DFT results

1. monoclinic hafnia, iron in an interstitial position, charge +2, spin 2, about Ci symmetry, nucleus: Hf with 7 O at 2.03 to 2.24 Å, 3.79 Å from the atom with the most spin, mean of 2 alike: r2SCAN on HSE06 geometries (remark: hardly checked against measurements for such a metal; the isotropic part lacks core polarization) isotropic component of the ¹⁷⁷Hf hyperfine tensor 1.67 MHz, axial hyperfine constant b of hafnium-177 with A∥ = a + 2b 0.23 MHz